Calculated properties

## AlCl3, 2D form, ε_biax = -1% in plane
HSE06@PBE results
ionization energy: 8.8 eV

## AsSbI6, 2D form
DFT (PBE) results
ionization energy: 6.2 eV

## MgCdCl4, sheet, +1% uniaxial strain in its plane, at right angles to a shortest lattice vector
hybrid DFT (HSE06) results
ionization energy: 8.8 eV

## BP, 2D form
DFT (PBEsol) results
ionization energy: 5.2 eV